First-principles data

| Compound | Space group | Case | Functional | Result |
|---|---|---|---|---|
| orthorhombic magnesium germanium nitride | Pna2₁ | N 1s core-level photoemission | HSE06 | BE relative to the VBM 394.18 eV |
| Ba₂H₃Br | P3̄m1 | Br 3d5/2 core-level photoemission | HSE06 | BE relative to the VBM 68.64 eV |
| zavaritskite (bismuthyl fluoride) | - | Bi 4f7/2 core-level photoemission | HSE06 | BE relative to the VBM 155.29 eV |
| CaMoO3 | Pnma | O 1s core level | HSE06 | BE relative to the VBM 528.75 eV |
| Sr₂PtIrO₆ | C2/m | Sr 3d5/2 core-level photoemission | HSE06 | BE relative to the VBM 130.29 eV |
| corundum-type In2O3 | R-3c | In 3d5/2 core level | HSE06 | BE relative to the VBM 439.04 eV |
| černýite (copper cadmium tin sulphide) | - | Sn 3d5/2 core-level photoemission | HSE06 | BE relative to the VBM 483.28 eV |
| CuPt-ordered In₀.₅Ga₀.₅P | R3m | In 3d core-level photoemission, reference: indium, in space group 139 | r²SCAN | BE relative to the VBM 443.83 eV; XPS binding energy shift -0.07 eV; initial-state term of the binding energy shift ΔEB -0.68 eV; screening contribution to the core-level shift 0.61 eV |